First-principles data

When LaMnHfO5 (Pnma) is calculated with r2SCAN+U, the volume is 13 Å^3/atom.
We ran r²SCAN on Ca2CrNbN4 (P2/m) and found that its magnetic moment per atom is 0.0 μB per atom.